formula; system; method; remark; result
amorphous SiO2 with 4.1 OH per nm²; reaction O-H* + Ru(EtCp)(NC4H4) → O-Ru(NC4H4)* + EtCpH (Ru(EtCp)(NC4H4) = (ethylcyclopentadienyl)(pyrrolyl)ruthenium), 1.45 nm² cell, gas at 10 Pa; transition-state theory on HSE06-D3(BJ)//r2SCAN+rVV10; "r2SCAN+rVV10 missed its lab check on sticking probabilities; a lower path may exist; an upper limit; one patch of a glass that a learned potential made; the adsorbed and transition states count from slightly different forms of the surface; the product can fall back, so it assumes a further step that takes 1 s; the reference surface relaxed to a lower form; the slab has a lower form; with estimated vibrations"; "base-10 logarithm of the per-site net rate in s⁻¹ at 150 °C, assuming no competing reactions -21.9; base-10 logarithm of the per-site net rate in s⁻¹ at 250 °C, assuming no competing reactions -14.7; base-10 logarithm of the per-site net rate in s⁻¹ at 350 °C, assuming no competing reactions -11.6; base-10 logarithm of the per-site net rate in s⁻¹ at 450 °C, assuming no competing reactions -9.7"
bare (0001) face of ruthenium; "reaction RuCpEt(CO)2 → Ru(C5H5)Et(CO)* + CO* (RuCpEt(CO)2 = dicarbonyl(cyclopentadienyl)(ethyl)ruthenium) at a full inhibitor layer of butanethiol (bound by BuSH → C4H9S* + ½ H2; 5.7 per nm²), 1.57 nm² supercell, gas pressure 10 Pa"; transition-state theory on rev-vdW-DF2//r2SCAN+rVV10; "not checked against measurements; a structure isn't fully relaxed; a surface atom is drawn up, over an unknown barrier; from a constrained structure, not a true saddle; the final products' energy is unknown; the inhibitors move aside, over an unknown barrier; with estimated vibrations"; "base-10 logarithm of the per-site net rate in s⁻¹ at 150 °C, assuming no competing reactions -66.6; base-10 logarithm of the per-site net rate in s⁻¹ at 250 °C, assuming no competing reactions -54.5; base-10 logarithm of the per-site net rate in s⁻¹ at 350 °C, assuming no competing reactions -46.2"
amorphous HfO2 with 6.7 OH per nm²; "reaction C3H7Cl2OSi* + H2O → C3H8Cl2OSi + OH* at a full inhibitor layer of trichloro(propyl)silane (bound by Si(nPr)Cl3 + H* → SiC3H7Cl2* + HCl; 2.5 per nm²), 1.19 nm² cell, gas at 10 Pa"; transition-state theory on HSE06-D3(BJ)//r2SCAN+rVV10; "r2SCAN+rVV10 missed its lab check on layers' densities and losses; one patch of a glass that a learned potential made; the loss may only thin the layer"; "base-10 logarithm of the per-site net rate in s⁻¹ at 150 °C, assuming no competing reactions -5.7; base-10 logarithm of the per-site net rate in s⁻¹ at 250 °C, assuming no competing reactions -3.4; base-10 logarithm of the per-site net rate in s⁻¹ at 350 °C, assuming no competing reactions -2.4; base-10 logarithm of the per-site net rate in s⁻¹ at 450 °C, assuming no competing reactions -2.0"
a-Si3N4 with 4.3 NH2/nm² and 4.3 NH/nm²; "reaction C5HF6O2* + H* → Hhfac at a full inhibitor layer of hexafluoroacetylacetone (enol) (bound by Hhfac + NH2* → C5HO2F6* + NH3; 1.7 per nm²), 1.16 nm² supercell"; transition-state theory on optB88-vdW//r2SCAN+rVV10; "r2SCAN+rVV10 missed its lab check on layers' densities and losses; its edge-sharing tetrahedra may be unusually reactive; one patch of a glass that a learned potential made; the slab has a lower form"; "base-10 logarithm of the per-site net rate in s⁻¹ at 150 °C, assuming no competing reactions -30.1; base-10 logarithm of the per-site net rate in s⁻¹ at 250 °C, assuming no competing reactions -21.4; base-10 logarithm of the per-site net rate in s⁻¹ at 350 °C, assuming no competing reactions -15.8; base-10 logarithm of the per-site net rate in s⁻¹ at 450 °C, assuming no competing reactions -11.7"
bare Cu(111); "reaction C4H9S* + NH3 → BuSH + NH2* at a full inhibitor layer of butanethiol (bound by BuSH → C4H9S* + ½ H2; 6.1 per nm²), 1.48 nm² cell, gas at 10 Pa"; transition-state theory on r2SCAN+rVV10; "this method missed its lab check on layers' densities and losses; a higher saddle may lie on the way; other bonds change too"; "base-10 logarithm of the per-site net rate in s⁻¹ at 150 °C, assuming no competing reactions -21.7; base-10 logarithm of the per-site net rate in s⁻¹ at 250 °C, assuming no competing reactions -16.4; base-10 logarithm of the per-site net rate in s⁻¹ at 350 °C, assuming no competing reactions -12.8; base-10 logarithm of the per-site net rate in s⁻¹ at 450 °C, assuming no competing reactions -10.4"
amorphous Al2O3 surface bearing 7.2 OH groups per nm²; "reaction [C2F3O2]* + MoO2Cl2 → Cl* + [C2F3O2]MoO2Cl* at a full inhibitor layer of CF3COOH (bound by CF3COOH + OH* → C2O2F3* + H2O; 3.6 per nm²), 1.11 nm² supercell, gas pressure 10 Pa"; transition-state theory on HSE06-D3(BJ)//r2SCAN+rVV10; "not checked against measurements; a chelated product may be lower; one patch of a glass that a learned potential made; other bonds change too; the product can fall back, so it assumes a further step that takes 1 s; the slab has a lower form; with estimated vibrations"; "base-10 logarithm of the per-site net rate in s⁻¹ at 250 °C, assuming no competing reactions -16.8; base-10 logarithm of the per-site net rate in s⁻¹ at 400 °C, assuming no competing reactions -16.1; base-10 logarithm of the per-site net rate in s⁻¹ at 550 °C, assuming no competing reactions -15.7"
bare W(110); "reaction Ru(tmm)(CO)3 → C7H5O3Ru* + H* (by C-H scission; Ru(tmm)(CO)3 = tricarbonyl(trimethylenemethane)ruthenium), 1.13 nm² cell, gas at 10 Pa"; transition-state theory on r2SCAN+rVV10; "this method missed its lab check on sticking probabilities; the adsorbed molecule has a nearly broken bond"; "base-10 logarithm of the per-site net rate in s⁻¹ at 150 °C, assuming no competing reactions 4.2; base-10 logarithm of the per-site net rate in s⁻¹ at 250 °C, assuming no competing reactions 4.2; base-10 logarithm of the per-site net rate in s⁻¹ at 350 °C, assuming no competing reactions 4.1; base-10 logarithm of the per-site net rate in s⁻¹ at 450 °C, assuming no competing reactions 4.1"